crystal  space group  method  result
Ta3VMo2  P4/mmm, No. 123  DFT (r2SCAN)  plasma frequency ωp 4.70 eV; rms Fermi velocity ⟨v_F²⟩^(1/2) 4.12 ×10⁵ m/s; ρλ 10.4 ×10⁻¹⁶ Ω m²; plasma frequency along the direction where it is lowest 3.48 eV; largest principal plasma frequency 5.20 eV; ρλ product along the best axis 8.44 ×10⁻¹⁶ Ω m²
TiAlB4  Immm, No. 71  DFT (r2SCAN)  plasma frequency ωp 5.24 eV; rms Fermi velocity ⟨v_F²⟩^(1/2) 6.61 ×10⁵ m/s; ρλ 12.4 ×10⁻¹⁶ Ω m²; plasma frequency along the direction where it is lowest 3.81 eV; largest principal plasma frequency 5.92 eV; ρλ product along the best axis 10.2 ×10⁻¹⁶ Ω m²
Sc6Pt13In4  Im-3m, No. 229  DFT (r2SCAN)  plasma frequency ωp 2.69 eV; rms Fermi velocity ⟨v_F²⟩^(1/2) 3.05 ×10⁵ m/s; ρλ 23.7 ×10⁻¹⁶ Ω m²
Hf4GaP  P4/mcc, No. 124  DFT (r2SCAN)  plasma frequency ωp 3.32 eV; rms Fermi velocity ⟨v_F²⟩^(1/2) 4.63 ×10⁵ m/s; ρλ 23.1 ×10⁻¹⁶ Ω m²; plasma frequency along the direction where it is lowest 2.53 eV; largest principal plasma frequency 4.50 eV; ρλ product along the best axis 13.9 ×10⁻¹⁶ Ω m²
Ba2Cu6As5  I4/mmm  DFT (r2SCAN)  plasma frequency ωp 4.08 eV; rms Fermi velocity ⟨v_F²⟩^(1/2) 5.49 ×10⁵ m/s; ρλ 16.7 ×10⁻¹⁶ Ω m²; plasma frequency along the direction where it is lowest 2.47 eV; largest principal plasma frequency 4.68 eV; ρλ product along the best axis 12.9 ×10⁻¹⁶ Ω m²
Ca5Cu3  I4/mcm, No. 140  DFT (r2SCAN)  plasma frequency ωp 3.18 eV; rms Fermi velocity ⟨v_F²⟩^(1/2) 4.30 ×10⁵ m/s; ρλ 21.9 ×10⁻¹⁶ Ω m²; plasma frequency along the direction where it is lowest 3.00 eV; largest principal plasma frequency 3.27 eV; ρλ product along the best axis 20.6 ×10⁻¹⁶ Ω m²
Fe2CoGaC  C2/m  DFT (r2SCAN)  plasma frequency ωp 2.38 eV; rms Fermi velocity ⟨v_F²⟩^(1/2) 2.17 ×10⁵ m/s; ρλ 20.1 ×10⁻¹⁶ Ω m²; plasma frequency along the direction where it is lowest 1.97 eV; largest principal plasma frequency 2.63 eV; ρλ product along the best axis 17.2 ×10⁻¹⁶ Ω m²
Sc3TiSb4  Cmmm, No. 65  DFT (r2SCAN)  plasma frequency ωp 1.96 eV; rms Fermi velocity ⟨v_F²⟩^(1/2) 3.90 ×10⁵ m/s; ρλ 53.2 ×10⁻¹⁶ Ω m²; plasma frequency along the direction where it is lowest 1.69 eV; largest principal plasma frequency 2.22 eV; ρλ product along the best axis 39.8 ×10⁻¹⁶ Ω m²
Ti2NiIr2AgAl2  P-4m2  DFT (r2SCAN)  plasma frequency ωp 2.42 eV; rms Fermi velocity ⟨v_F²⟩^(1/2) 2.54 ×10⁵ m/s; ρλ 23.5 ×10⁻¹⁶ Ω m²; plasma frequency along the direction where it is lowest 2.36 eV; largest principal plasma frequency 2.45 eV; ρλ product along the best axis 23.2 ×10⁻¹⁶ Ω m²
YPd5Si2  Immm, No. 71  DFT (r2SCAN)  plasma frequency ωp 3.77 eV; rms Fermi velocity ⟨v_F²⟩^(1/2) 4.89 ×10⁵ m/s; ρλ 18.4 ×10⁻¹⁶ Ω m²; plasma frequency along the direction where it is lowest 3.16 eV; largest principal plasma frequency 4.24 eV; ρλ product along the best axis 14.6 ×10⁻¹⁶ Ω m²
TiRhZn2  F-43m, No. 216  DFT (r2SCAN)  plasma frequency ωp 4.15 eV; rms Fermi velocity ⟨v_F²⟩^(1/2) 3.58 ×10⁵ m/s; ρλ 10.4 ×10⁻¹⁶ Ω m²
Sc3Ni5Ga6  Pmmn, No. 59  DFT (r2SCAN)  plasma frequency ωp 3.33 eV; rms Fermi velocity ⟨v_F²⟩^(1/2) 3.33 ×10⁵ m/s; ρλ 16.5 ×10⁻¹⁶ Ω m²; plasma frequency along the direction where it is lowest 1.98 eV; largest principal plasma frequency 4.82 eV; ρλ product along the best axis 8.75 ×10⁻¹⁶ Ω m²
ScHf2Al9  P4/mmm, No. 123  DFT (r2SCAN)  plasma frequency ωp 6.04 eV; rms Fermi velocity ⟨v_F²⟩^(1/2) 8.52 ×10⁵ m/s; ρλ 12.5 ×10⁻¹⁶ Ω m²; plasma frequency along the direction where it is lowest 5.96 eV; largest principal plasma frequency 6.08 eV; ρλ product along the best axis 12.0 ×10⁻¹⁶ Ω m²
Y3Ag4  I4/mmm  DFT (r2SCAN)  plasma frequency ωp 3.22 eV; rms Fermi velocity ⟨v_F²⟩^(1/2) 4.51 ×10⁵ m/s; ρλ 23.6 ×10⁻¹⁶ Ω m²; plasma frequency along the direction where it is lowest 2.03 eV; largest principal plasma frequency 3.68 eV; ρλ product along the best axis 18.6 ×10⁻¹⁶ Ω m²
La2Ag3AuZn4  P-4m2  DFT (r2SCAN)  plasma frequency ωp 4.04 eV; rms Fermi velocity ⟨v_F²⟩^(1/2) 4.18 ×10⁵ m/s; ρλ 14.0 ×10⁻¹⁶ Ω m²; plasma frequency along the direction where it is lowest 3.23 eV; largest principal plasma frequency 4.39 eV; ρλ product along the best axis 11.4 ×10⁻¹⁶ Ω m²
CaPd8Zn4  I4/mmm, No. 139  DFT (r2SCAN)  plasma frequency ωp 4.60 eV; rms Fermi velocity ⟨v_F²⟩^(1/2) 6.41 ×10⁵ m/s; ρλ 15.6 ×10⁻¹⁶ Ω m²; plasma frequency along the direction where it is lowest 4.57 eV; largest principal plasma frequency 4.65 eV; ρλ product along the best axis 14.2 ×10⁻¹⁶ Ω m²